r²SCAN run on zinc-blende GaP, O_P-Zn_Ga associate, charge 0 finished: average Bader charge of 3 Ga atoms 2.8 Å from the defect center = 1.01 e, average Bader charge of 3 P atoms 3.0 Å from the defect center = -0.81 e, average Bader charge of 2 P atoms 3.9 Å from the defect center = -0.80 e, average Bader charge of 2 Ga atoms 4.0 Å from the defect center = 0.80 e, average Bader charge of 3 P atoms 4.8 Å from the defect center = -0.80 e, average Bader charge of 3 Ga atoms 4.9 Å from the defect center = 0.79 e
r²SCAN on r²SCAN+rVV10 geometries run on bare a-InGaZnO4, surface Ga atom (bonded to 3 O, and to N of the adsorbate; 2.6 Å below the adsorbate-free surface's top heavy atom) beside the adsorbed product of the step Hf(NMe2)3* → Hf(NMe2)2* + NMe2* (earlier: Hf(NMe2)4 dissociates at its bond to NMe2), coverage 0.86 per nm² (remark: one small patch, and a learned potential made the glass; the product may have lower forms) finished: Ga Bader charge (ground state) = 1.82 e, net Bader charge of the core-ionized gallium atom, core-hole charge included = 2.19 e
r²SCAN run on alpha-GaN, In_Ga-H_i associate, charge -1 finished: Bader effective charge of an individual Ga atom at a distance of 3.5 Å from the defect center = 1.61 e
r²SCAN run on ZnS (space group F-43m), Ga on Zn's site at the intrinsic stacking fault on (111), charge +1 finished: Q_Bader(Ga), site nearest the fault plane = 1.35 e, d_NN(Ga), site closest to fault plane = 2.30 Å, Q_Bader(Ga), far from the fault = 1.34 e, nearest-neighbor distance of Ga far from the fault = 2.30 Å